crystal	symmetry	system	functional	remark	result	experiment
orthorhombic C₃NNb₄	Cmmm	-	DFT (PBEsol)	-	bulk resistivity at room temperature 24.7 μΩ·cm	-
monoclinic Ge₃MoSiW	Cm	-0.5% uniaxial strain parallel to [100]	r2SCAN meta-GGA	-	volume per atom 14.6 Å^3/atom	-
SrMgAgAl2	Imm2	-	DFT-LDA	-	electronic DOS in a window of about ±0.2 eV centered on the Fermi energy 0.517 states/eV per atom	-
rhombohedral AlAsGaP	R3m	-	SCAN0	-	computed band gap Eg 2.93 eV	-
SrZrSeO6	P312	on the lattice of SrZrTeO6	HSE06 hybrid DFT	-	computed band gap Eg 3.43 eV	-
zinc-blende gallium nitride	-	+3% shear deformation between [110] and [001]	HSE06 hybrid DFT	-	computed band gap Eg 2.89 eV	unstrained GaN (zincblende, F-43m): band gap = 3.3 eV (low temperature)
monoclinic Mg₂N₂Zn	C2/m	-	HSE06 hybrid DFT	doubtful	reciprocal of the direction-averaged inverse hole effective mass 0.619 mₑ	-
rhombohedral HgMgS₂	R3m	-	HSE06 hybrid DFT	-	computed band gap Eg 1.72 eV	-
tetragonal H₄Mg₂Pd	I4/mmm	-	HSE06 hybrid DFT	-	computed band gap Eg 0.00 eV	-
tetragonal AgAu₃Ta₄Zr₄	I4mm	-	SOGGA	-	computed band gap Eg 0.00 eV	-
orthorhombic AsGa₄P₂Sb	Pmm2	-	GFN1-xTB (tight binding)	-	bulk modulus 63 GPa	-
rhombohedral Al₂GaN₅Sc₂	R-3m	-	DFT-LDA	doubtful: it includes the strain energy of another functional's geometry	ΔHf -1.59 eV/atom	-